Task: estimate the PBEsol result for Sr2SnO4 (space group Cmce, no. 64).
Answer: E_form -2.51 eV/atom